GGA-PBEsol gives LiBaP in P63/mmc a computed band gap of 0.87 eV. GGA-PBEsol gives a neutral Rh-on-Ru antisite in RuRhCo in P3m1 (27-atom cell) a mean outward shift of the defect site's first shell of neighbours of 0.014 Å and a largest shift of a host atom of 0.029 Å. HSE gives the (100) surface of FePd2Cu in I4/mmm (3.9 Å film) (remark: doubtful) a work function of 4.74 eV. r2SCAN+rVV10+SOC gives a Li-on-In substitution in L12 Ag3In (1 out of 8) (remark: doubtful) a substitution energy of -0.44 eV. PET-OMat-S (machine-learned potential) gives Al1 C1 Cr1 Ta1 in P63mc, no. 186 a bulk modulus of 159 GPa. DFT-LDA predicts that Cl3 Cs1 Mn1 in R3m, no. 160 has a largest spin moment on one atom of 4.299 μB. HSE06+D3(BJ) gives a 2D sheet of As1 Se3 Sn1 in R3m, no. 160 (2L) a density of states within about 0.2 eV of the Fermi level of 0.413 states/eV per atom. BEEF-vdW predicts that Hf4 N4 V1 in I4/m, no. 87 has a density of states within about 0.2 eV of the Fermi level of 0.382 states/eV per atom. r2SCAN+rVV10 predicts that a neutral Ru monovacancy in Ge3 Ru4 V1 in I4/mmm, no. 139 (supercell size: 32 atoms, reference: pure elements) has a formation energy of 1.00 eV. BEEF-vdW predicts that TlAsTe2 in R3m has an electron effective mass of 0.19 m_e. GGA-PBEsol predicts that Po2 S1 Se1 Zn4 in I-42m, no. 121 has a bulk modulus of 54 GPa. GGA-PBEsol gives a neutral Se-on-Al antisite (site 1 of 2) in ZnAl2SeTe3 in P1 (35-atom cell, from the pure elements) a formation energy of 2.77 eV. r2SCAN+D3(BJ)-ATM predicts that the (100) face of In1 Pt2 Sr2 in C2/c, no. 15 (14.9 Å slab) has a work function of 2.81 eV. GGA-PBEsol gives the (010) face of Fe1 O3 Sr2 in Immm, no. 71 (7.6 Å slab) a surface energy of 0.97 J/m2. PET-OMat-S (machine-learned potential) predicts that Al3 As2 Ga1 P1 Sb1 in Amm2, no. 38 has a shear modulus (Hill average) of 36.35 GPa, a Young's modulus (Hill average) of 91.35 GPa, a highest zone-centre vibration of the computed cell of 382.2 cm⁻¹, an energy of mixing from GaAl3P2As2 and GaAl3Sb2As2 in the Amm2 structure of 11.80 meV/atom, a Poisson's ratio (Hill average) of 0.256 and a Vickers hardness (empirical estimate) of 5.490 GPa. r²SCAN predicts that the (11-20) face of wurtzite GaP in P63mc, no. 186 (3.8 Å slab) has a mean distance to the nearest neighbour of 2.277 Å, a distance between the film's outermost nuclei of 2.241 Å and a shortest distance between two atoms of 2.277 Å. GGA-PBEsol gives a Te-on-Sb substitution in K1 Li2 Sb1 in R3m, no. 160 (1 out of 8) a lattice constant a of 4.747 Å, a lattice constant c of 18.49 Å, a mean distance from the doped site to its 6 nearest neighbours of 2.839 Å and a change in volume per atom of 1.189 %. r²SCAN predicts that Sn substituting for Bi in KBiO2 in C2/c (1 in 8) has a lattice constant a of 7.863 Å, a lattice constant b of 7.974 Å, a lattice constant c of 5.941 Å, a mean distance from the doped site to its 4 nearest neighbours of 2.101 Å and a change in volume per atom of -0.190 %. HSE predicts that the (001) surface of LiRuO3 in Pnma (5.0 Å film) has a computed band gap of 0.00 eV. DFT-LDA predicts that a Ga-on-Mg substitution in Mg1 O3 V1 in Cmcm, no. 63 (1 out of 6) (remark: doubtful: the moment doesn't fit the electron count, so bands are partly filled on this k-mesh) has a net spin moment of the cell of 6.479 μB and a largest spin moment on one atom of 1.410 μB. r2SCAN+SOC predicts that a neutral Ir monovacancy (site 1 of 3) in Ge3 Ir4 La2 Zn1 in P-4m2, no. 115 (supercell size: 30 atoms, reference: pure elements) (remark: doubtful: it includes the strain energy of another functional's geometry) has a formation energy of 1.54 eV. optB86b-vdW gives At2 Cs2 O1 Rb2 in I4/mmm, no. 139 a computed band gap of 0.91 eV. HSE predicts that S2 Si1 Sn1 Y4 in I-4m2, no. 119 has a density of states within about 0.4 eV of the Fermi level of 0.164 states/eV per atom, a shear modulus (Hill average) of 48.59 GPa, a Young's modulus (Hill average) of 119.2 GPa, a highest zone-centre vibration of the computed cell of 287.1 cm⁻¹, an energy of mixing from Y2SiS and Y2SnS in the I41/amd structure of 18.69 meV/atom and a Poisson's ratio (Hill average) of 0.227. rev-vdW-DF2 predicts that a 2D sheet of In2 Se1 Te1 in P63mc, no. 186 (2L) (remark: doubtful) has an electron affinity of 5.11 eV. r²SCAN predicts that Bi1 Cs1 S1 Te1 in R3m, no. 160 has a volume of 35.8 Å³/atom. vdW-DF3-opt2 predicts that the (110) face of Bi2 O7 Ti2 in C2/m, no. 12 (5.6 Å slab) (remark: doubtful: it includes the strain energy of another functional's geometry) has a surface energy of 0.83 J/m2. HSE12s predicts that the (001) face of O1 Sc2 in I41/amd, no. 141 (12.0 Å slab) has a computed band gap of 0.00 eV. GGA-PBEsol gives Ge2 Pt1 Ru1 Zr2 in Pmc21, no. 26 a volume of 16.6 Å³/atom. DFT-LDA gives Cu2 Ga2 S2 Se3 Zn1 in Cm, no. 8 an electron effective mass of 0.07 m_e. GGA-PBEsol predicts that a film with its surfaces parallel to the (10-11) planes of Sr1 Zn2 (≈14-Å-thick layer) has a density of states within about 0.2 eV of the Fermi level of 0.860 states/eV per atom. GGA-PBEsol gives a neutral Ag monovacancy (site 3 of 3) in Ag5 Pt1 in P4/mmm, no. 123 (supercell of 24 atoms) a density of states within about 0.4 eV of the Fermi level of 0.410 states/eV per atom. HSE predicts that the (11-20) face of Cs2 F6 Pb1 in P-3m1, no. 164 (9.6 Å slab) has a surface energy of 0.24 J/m2.